crystal	case	theory	remark	result
bare (110) face of molybdenum	reaction SiPh(OMe)3 → C9H13O3Si* + H* (by C-H scission; SiPh(OMe)3 = trimethoxy(phenyl)silane), supercell area 1.12 nm², p_gas = 10 Pa	transition-state theory on rev-vdW-DF2//r2SCAN+rVV10	this method missed its lab check on sticking probabilities; crowded by its periodic images; with estimated vibrations	Arrhenius activation energy of the reaction from the adsorbed state (250 °C) 0.73 eV; log10 of the rate constant of the reaction from the adsorbed state in s⁻¹ (250 °C) 5.2; log10 of the reverse rate constant in s⁻¹ (250 °C) 0.2; log10 of the reaction probability per collision (250 °C) 0.0
amorphous SiO2 with 4.1 OH per nm²	reaction O-H* + HfCl4 → O-HfCl3* + HCl at a full inhibitor layer of acetic acid (bound by AcOH + OH* → C2H3O2* + H2O; 3.4 per nm²), less one molecule per cell,, 1.45 nm² cell, gas at 10 Pa	transition-state theory on rev-vdW-DF2//r2SCAN+rVV10	not checked against measurements; one patch of a glass that a learned potential made; the slab has a lower form; with estimated vibrations	Arrhenius activation energy of the reaction from the adsorbed state (250 °C) 0.73 eV; log10 of the rate constant of the reaction from the adsorbed state in s⁻¹ (250 °C) 6.1; log10 of the reverse rate constant in s⁻¹ (250 °C) 10.5; log10 of the reaction probability per collision (250 °C) -2.0
hydroxylated monoclinic ZrO2(-111), with 4.5 bridging OH per nm²	reaction MoCl5 → MoCl4* + Cl* at a full inhibitor layer of acetic acid (bound by AcOH + OH* → C2H3O2* + H2O; 4.5 per nm²), 1.33 nm² cell, gas at 10 Pa	transition-state theory on optB88-vdW//r2SCAN+rVV10	not checked against measurements; a higher saddle may lie on the way; an unconfirmed saddle; other bonds change too; with estimated vibrations	Arrhenius activation energy of the reaction from the adsorbed state (400 °C) 1.00 eV; log10 of the rate constant of the reaction from the adsorbed state in s⁻¹ (400 °C) 3.2; log10 of the forward rate per site in s⁻¹, ignoring the reverse reaction (400 °C) -3.9
bare Ru(0001)	reaction Ru(chd)(CO)3 → Ru(chd)(CO)2* + CO* (Ru(chd)(CO)3 = tricarbonyl(1,3-cyclohexadiene)ruthenium) at a full inhibitor layer of butylphosphonic acid (bound by BuPO3H2 → PC4H10O3* + ½ H2; 5.7 per nm²), 1.57 nm² cell, gas at 10 Pa	transition-state theory on optB88-vdW//r2SCAN+rVV10	not checked against measurements; a surface atom is drawn up, over an unknown barrier; from a constrained structure, not a true saddle; other bonds change too; the reference layer relaxed to a lower form; the top may be a constrained point on the way into the layer; with estimated vibrations	Arrhenius activation energy of the reaction from the adsorbed state (250 °C) 5.97 eV; log10 of the rate constant of the reaction from the adsorbed state in s⁻¹ (250 °C) -47.3; log10 of the reaction probability per collision (250 °C) -59.2
Si(100) (2×1) reconstructed surface with every dimer atom capped by one Cl	reaction BCl3 → BCl2* + Cl* (opening one of the surface's Si-Si bonds), supercell area 1.18 nm², p_gas = 10 Pa	transition-state theory on HSE06-D3(BJ)//r2SCAN+rVV10	r2SCAN+rVV10 missed its lab check on sticking probabilities	Arrhenius activation energy of the reaction from the adsorbed state (250 °C) 2.99 eV; log10 of the rate constant of the reaction from the adsorbed state in s⁻¹ (250 °C) -18.1; log10 of the reverse rate constant in s⁻¹ (250 °C) 1.6; log10 of the forward rate per site in s⁻¹, ignoring the reverse reaction (250 °C) -27.3
a-Si3N4 surface bearing 4.3 NH2 groups and 4.3 NH groups per nm²	reaction N-H* + Hf(NMe2)4 → N-Hf(NMe2)3* + HNMe2 (Hf(NMe2)4 = tetrakis(dimethylamido)hafnium) at a full inhibitor layer of dichlorodimethylsilane (bound by SiMe2Cl2 + H* → SiC2H6Cl* + HCl; 2.6 per nm²), less one molecule per cell,, supercell area 1.16 nm², p_gas = 10 Pa	transition-state theory on ωB97M-V//r2SCAN+rVV10	not checked against measurements; its edge-sharing tetrahedra may be unusually reactive; one patch of a glass that a learned potential made; the slab has a lower form; with estimated vibrations	Arrhenius activation energy of the reaction from the adsorbed state (250 °C) 0.87 eV; log10 of the rate constant of the reaction from the adsorbed state in s⁻¹ (250 °C) 0.7; log10 of the reverse rate constant in s⁻¹ (250 °C) 2.5; log10 of the reaction probability per collision (250 °C) -9.7
bare (110) face of tungsten	reaction Hf(NMe2)4 → C8H23HfN4* + H* (by C-H scission; Hf(NMe2)4 = tetrakis(dimethylamido)hafnium) at a full inhibitor layer of iodoethane (bound by EtI → C2H4* + I* + ½ H2; 2.7 per nm²), supercell area 1.48 nm², p_gas = 10 Pa	transition-state theory on optB88-vdW//r2SCAN+rVV10	not checked against measurements; the inhibitors move aside, over an unknown barrier; with estimated vibrations	Arrhenius activation energy of the reaction from the adsorbed state (250 °C) 0.98 eV; log10 of the rate constant of the reaction from the adsorbed state in s⁻¹ (250 °C) -1.0; log10 of the reverse rate constant in s⁻¹ (250 °C) 8.5; log10 of the reaction probability per collision (250 °C) -12.0
amorphous Ta2O5 with 4.7 OH per nm², carrying the product of O-H* + Ru(dmbd)(CO)3 → O-Ru(CO)3(dmbd·H)*	reaction Ru(CO)3(dmbd·H)* + H2 → RuH(CO)3* + dmbd·H2, supercell area 1.27 nm², p_gas = 10 Pa	transition-state theory on r2SCAN+rVV10	not checked against measurements; a higher saddle may lie on the way; one patch of a glass that a learned potential made; the precursor's own reaction is doubtful; the slab has a lower form	Arrhenius activation energy of the reaction from the adsorbed state (250 °C) 0.73 eV; log10 of the prefactor of the reaction from the adsorbed state in s⁻¹ (250 °C) 10.7; log10 of the rate constant of the reaction from the adsorbed state in s⁻¹ (250 °C) 3.7; log10 of the reverse rate constant in s⁻¹ (250 °C) 6.0; log10 of the reaction probability per collision (250 °C) -8.8